Simulation summary

Calculations on As_P (q = 0) (site 2 of 3) in Al6P3As2Sb (Cm, monoclinic) (supercell size: 72 atoms) with r2SCAN+SOC yield a calculated largest energy gap near the Fermi level of 1.109 eV and a calculated E_gap (HOMO-LUMO) of 1.109 eV.
Calculations on Mo2Si3C5 (Imm2, orthorhombic) with PBEsol yield a calculated band gap of 0.00 eV.
Calculations on a neutral Zr vacancy in Zr2TiAu (P4/mmm) (32-atom cell) with HSE06 yield a near-Fermi-level density of states (DOS, window half-width ≈ 0.4 eV) of 0.617 states/eV per atom.
With LDA, we obtain for Mg_Al (site 1 of 2) in defect chalcopyrite cadmium aluminum selenide (1 out of 10) a substitution energy of 1.14 eV.
Calculations on the zinc vanadium oxide ZnVO3 (P-1, triclinic) with HSE06 yield an average volume per atom of 13.9 Å³ per atom.
With SevenNet-0 (machine-learned potential), we obtain for the cesium lanthanum telluride CsLaTe2 (P63/mmc, hexagonal) a bulk elastic modulus of 20 GPa.
Calculations on the yttrium nickel germanide Y2NiGe6 (Amm2, orthorhombic) with PET-OMat-S (machine-learned potential) yield an average volume per atom of 19.5 Å³ per atom.
Calculations on Sc5SiSe5 (C2/m, monoclinic) with MACE-MPA-0 (machine-learned potential) yield a bulk elastic modulus of 61 GPa.
Calculations on Sb_P (q = 0) (site 1 of 4) in Ga6P4AsSb (Pm, monoclinic) (supercell size: 24 atoms) with TASK yield a calculated largest energy gap near the Fermi level of 1.191 eV and a calculated E_gap (HOMO-LUMO) of 1.191 eV.
Calculations on B_C in VTi2CN2 (I4mm, tetragonal) (1 out of 5) with PBEsol yield a substitution energy of 0.89 eV.
With mTASK, we obtain for a (100) slab of NiAuSn2 intermetallic (Pmmn, orthorhombic) (thickness t = 7.7 Å) a calculated band gap of 0.00 eV.
Calculations on the tantalum tungsten molybdenum nitride Ta2W5MoN8 (P1, triclinic) with r2SCAN+SOC yield a near-Fermi-level density of states (DOS, window half-width ≈ 0.4 eV) of 0.437 states/eV per atom.
With HISS, we obtain for the (110) surface of Pd5Ni (P4/mmm) (5.8 Å film) a near-Fermi-level density of states (DOS, window half-width ≈ 0.2 eV) of 0.243 states/eV per atom, a spin polarization near the Fermi level of -26.36 % and a maximum local spin moment of 1.593 μB.
Calculations on a (11-20) slab of titanium bismuth selenide TiBiSe2 (P-6m2, hexagonal) (thickness t = 7.0 Å) with PBEsol yield a near-Fermi-level density of states (DOS, window half-width ≈ 0.2 eV) of 0.429 states/eV per atom and a maximum local spin moment of 0.000 μB.
With PBEsol, we obtain for a (110) slab of CuCa3N2O (P4/mmm, tetragonal) (thickness t = 7.4 Å) a near-Fermi-level density of states (DOS, window half-width ≈ 0.2 eV) of 0.595 states/eV per atom.
Calculations on In_Ge (next to 6 Cu and 3 Sc) in scandium copper germanide ScCuGe (P-62m, hexagonal) (doped with 11.1% indium) with PBEsol yield a near-Fermi-level density of states (DOS, window half-width ≈ 0.4 eV) of 0.293 states/eV per atom.
With PBEsol, we obtain for V_O (q = 0) (site 3 of 3) in barium lanthanum ruthenium oxide Ba2LaRuO6 (P-1, triclinic) (supercell size: 30 atoms) (remark: not the ground state) a net magnetic moment of the simulation cell (spin only) of 7 μB and a maximum local spin moment of 1.443 μB.
Calculations on Ag3Cu2 (P4/nmm) with PBEsol yield an average volume per atom of 14.5 Å³ per atom.
With r2SCAN, we obtain for the (010) surface of Y6Rh5Cu (Cmmm) (7.2 Å film) a ⟨d_NN⟩ of 2.881 Å, a slab thickness d between the centres of the outermost atoms of 4.994 Å and a minimum nearest-neighbour distance of 2.803 Å.
Calculations on a (110) slab of ScV2 intermetallic (I4/mmm, tetragonal) (thickness t = 9.0 Å) with HSE06 yield a vacuum work function of 3.99 eV.
With r2SCAN, we obtain for ZnAlGaSiAs4 (I-4) an average volume per atom of 22.1 Å³ per atom.
Calculations on Ca_Sn (q = 0) in CaZnSn intermetallic (F-43m, cubic) (24 atoms per supercell, pure elements as reference) with LDA (remark: doubtful: it includes the strain energy of another functional's geometry) yield a defect formation enthalpy ΔH_f of 2.17 eV.
Calculations on V_Zr (q = 0) (14-fold site) in Zr4RhCu3 intermetallic (R-3m, rhombohedral) (32 atoms per supercell, pure elements as reference) with HSE06 (remark: doubtful: it includes the strain energy of another functional's geometry) yield a defect formation enthalpy ΔH_f of 1.91 eV.
With r2SCAN, we obtain for a (101) slab of Fe2Pt3Ni intermetallic (P4/mmm, tetragonal) (thickness t = 10.4 Å) a total magnetic moment per atom of 1.45 μ_B/atom.
Calculations on a (001) slab of sodium vanadium fluoride NaVF4 (P21/c, monoclinic) (thickness t = 11.0 Å) with PBEsol yield a total magnetic moment per atom of 0.33 μ_B/atom.
Calculations on Sr_Ba in barium zirconate (I4/mcm, tetragonal) (1 out of 8) with r2SCAN+D3(BJ) yield a substitution energy of 0.24 eV.
With PBEsol, we obtain for MnPt12In3 (P4/mmm) an a-axis lattice constant of 3.967 Å and a unit-cell parameter c of 15.82 Å.
With PBEsol, we obtain for Mg_Ge in tetragonal copper cadmium germanium selenide (1 out of 5) a substitution energy of -0.92 eV.
Calculations on a (010) slab of TaLaN2O (Pbcm, orthorhombic) (thickness t = 11.2 Å) with HSE06 yield an E_vac − E_CBM of 3.17 eV.
Calculations on a slab cut parallel to the (11-20) plane of palladium(II) selenide (~11 Å thick, outermost Se replaced by Te) with r2SCAN yield a near-Fermi-level density of states (DOS, window half-width ≈ 0.2 eV) of 0.419 states/eV per atom.
Calculations on Ti_Te (q = 0) (site 2 of 7) in TiZr3SeTe7 (P3m1, trigonal) (supercell size: 36 atoms) with rVV10 yield a near-Fermi-level density of states (DOS, window half-width ≈ 0.4 eV) of 0.666 states/eV per atom.
With HSE06, we obtain for a (11-20) slab of palladium zinc fluoride PdZnF6 (R-3, rhombohedral) (thickness t = 5.0 Å) an ionisation energy of 10.12 eV.